## Ti2TaCu6 [P6/mmm, No. 191], (11-20) surface plane, film thickness 10.9 Å
DFT (LDA) results
density of states N(E) averaged over approximately EF ± 0.2 eV: 0.776 states/eV per atom

## TiVInC [P63mc, No. 186]
DFT-PBEsol results
volume: 13.8 Å³/atom

## IrAg2CuAl4 [P3m1, No. 156], neutral Ir-on-Al antisite (Ir_Al) (next to 3 Ir), 32 atoms/cell
HSE03 results
density of states N(E) averaged over approximately EF ± 0.4 eV: 0.255 states/eV per atom

## 2H-SnS2, Cr substitutional on Sn (Cr_Sn), 1 out of 9
DFT-HSE06 results
remark: doubtful
total spin magnetic moment of the cell: 2 μB

## ZrWCoSi2 [I-4m2], neutral Co vacancy, 25-atom cell
DFT-PBEsol results
density of states N(E) averaged over approximately EF ± 0.4 eV: 0.880 states/eV per atom
spin polarization ratio near the Fermi energy: -5.95 %
total spin magnetic moment of the cell: 1.998 μB
max. atomic spin moment ms: 0.373 μB

## Hf2ZrN [Pnna]
r2SCAN+SOC results
density of states N(E) averaged over approximately EF ± 0.4 eV: 0.569 states/eV per atom

## ZrNb2Mo2 [Cmcm, No. 63]
DFT-PBEsol results
frequency of the lowest Γ-point optical mode (negative values denote imaginary frequencies): 70.56 1/cm

## D0c Pt3Al, Co substitutional on Al (Co_Al), 1 out of 8
DFT-r2SCAN results
ΔE_sub: 2.87 eV

## Pu3Ga [Pm-3m, No. 221], (111) surface plane, film thickness 5.1 Å
DFT (LDA) results
remark: not the ground state; doubtful: differences from other cells or methods may come from unequal k-meshes, smearings or other settings
max. atomic spin moment ms: 4.977 μB

## VOF2 [Cc, No. 9]
HISS results
remark: doubtful
computed largest energy gap near the Fermi level: 4.712 eV

## wolframite InTaO4 [P2/c], (001) surface, 10.3 Å film
TPSS results
computed band gap Eg: 2.96 eV

## Ca2Rh4InSb3 [C222, No. 21], Bi substitutional on Sb (Bi_Sb) (4-fold site), 1 out of 9
DFT-r2SCAN results
lattice constant a: 6.179 angstrom
b-axis length: 6.183 angstrom
lattice parameter c: 11.08 angstrom
average bond length at the dopant site (4 nearest neighbors): 2.744 angstrom
volume change per atom: 0.767 %

## Ca2PdZn4Si3 [P-4m2], In substituting for Zn (site 1 of 3), 1 in 12
r2SCAN+rVV10 results
ΔE_sub: 0.71 eV

## Mo2AlC [R3m, No. 160], (11-20) surface plane, film thickness 6.0 Å
DFT-HSE06 results
density of states N(E) averaged over approximately EF ± 0.2 eV: 0.561 states/eV per atom

## YAgAl [P-62m, No. 189], (10-10) surface plane, film thickness 6.2 Å
DFT-PBEsol results
remark: doubtful
density of states N(E) averaged over approximately EF ± 0.2 eV: 0.844 states/eV per atom

## CdHg2S3 [Cc, No. 9], (010) surface plane, film thickness 6.2 Å
DFT-PBEsol results
E_vac − E_VBM: 5.58 eV

## pyrite-type PtN2, F substitutional on N (F_N), 1 out of 16
DFT-r2SCAN results
remark: doubtful: the moment doesn't fit the electron count, so bands are partly filled on this k-mesh
total spin magnetic moment of the cell: 1.125 μB
max. atomic spin moment ms: 0.720 μB

## LaRh2PtB [P2/m, No. 10], Hf substitutional on La (Hf_La), 1 out of 6
vdW-DF3-opt2 results
density of states N(E) averaged over approximately EF ± 0.4 eV: 0.319 states/eV per atom

## NiPt3Cu12 [Im-3m, No. 229]
PET-OMat-S (machine-learned potential) results
Hill shear modulus: 57.33 GPa
isotropic Young's modulus in the Voigt–Reuss–Hill (VRH) scheme: 154.0 GPa
max. Γ phonon freq. (computed cell): 233.3 1/cm
energy relative to the composition-weighted average of PtCu3 and NiCu3 in their Pm-3m forms: 5.363 meV per atom
Poisson's ratio (Hill): 0.343
polycrystalline longitudinal sound velocity: 4.538 km/s

## In6Al2As7Sb [P3m1]
optB88-vdW results
computed energy gap between occupied and unoccupied states: 0.000 eV

## Sn2BiSbSeS4 [Cm, No. 8]
PBE0 results
remark: doubtful: it includes the strain energy of another functional's geometry
energy relative to the composition-weighted average of Sn2BiSbSe5 and Sn2BiSbS5 in their Cm forms: -6.835 meV per atom

## Ba2LaNbO6 [R-3], Mo substituting for Nb, 1 in 4
DFT-r2SCAN results
ΔE_sub: 3.33 eV

## Ni2AlP [P21/c], (001) surface, 7.8 Å film
HISS results
electron work function: 4.83 eV

## Ga4N3As [Pm, No. 6], P substitutional on As (P_As), 1 out of 4
DFT-HSE06 results
remark: doubtful: it includes the strain energy of another functional's geometry
ΔE_sub: -0.73 eV

## LuInI6 [C2, No. 5], 2D form, layer number N = 1
r2SCAN+D3(BJ) results
computed band gap Eg: 2.17 eV

## FeSi2 [Cmce], S substituting for Si (site 2 of 2), 1 in 16
PBEsol+DMFT results
largest persistent d-electron local moment in the paramagnet: 0.297 μB
maximum equal-time d-shell moment: 1.593 μB

## Ag2In [Cmcm, No. 63], (001) surface plane, film thickness 9.6 Å
DFT-r2SCAN results
computed band gap Eg: 0.00 eV

## AgHg2GaS4 [I-42m, No. 121]
DFT-r2SCAN results
heat of formation: -0.41 eV/atom

## TaNbSi [Fmmm], Zr substituting for Ta, 1 in 12
DFT-PBEsol results
density of states N(E) averaged over approximately EF ± 0.4 eV: 0.649 states/eV per atom

## Hf2ZrAl [P4/mmm, No. 123], neutral Zr vacancy (V_Zr), 32 atoms/cell
DFT-r2SCAN results
density of states N(E) averaged over approximately EF ± 0.4 eV: 0.810 states/eV per atom

## Ta2V3W [R-3m, No. 166]
r2SCAN+SOC results
density of states N(E) averaged over approximately EF ± 0.4 eV: 0.664 states/eV per atom

## CdSbO2Cl [P21/m, No. 11], (010) surface plane, film thickness 12.0 Å
DFT (LDA) results
E_vac − E_VBM: 6.07 eV